{"compound": "SnPb3C2Ge2", "space_group": "#156", "method": "WC", "computed electronic band gap [eV]": 0.00}
{"compound": "ordered Ba0.5Sr0.5TiO3", "space_group": "#6", "system": "+2.4% biaxial strain in the (001) plane, other dimensions held", "method": "DFT (PBE)", "electron effective mass [m_0]": 0.96}
{"compound": "MgCd2SnO4", "space_group": "Amm2", "system": "+2% uniaxial strain along [010]", "method": "HSE06@PBE", "computed electronic band gap [eV]": 1.25}
{"compound": "TiTaO4", "space_group": "#65", "method": "DFT (PBE)", "volume per atom [Å3/atom]": 11.4}